DFT results

a 5-atom Nb cluster on bare GaN(10-10), unreacted with the surface by PBEsol (remark: the same calculation in r2SCAN+rVV10 missed its lab check; a larger cell may hold a lower, longer shape) => energy change on going from the flat-lying to the heaped or upright form 0.75 eV
the reaction MoF5* → MoF4* + F* on Mo(110) precovered with 14.3 Zn per nm², 1.12 nm² cell by rev-vdW-DF2 (remark: the barrier may be too high, as the path starts above the reactants' lowest state) => Mo-F bond length in the transition state (breaking bond) 2.62 angstrom, magnitude of the TS imaginary frequency with the slab atoms held fixed 62 1/cm, net Bader charge on the adsorbate in the activated complex -1.32 e, ZPVE correction to the forward barrier height -0.02 eV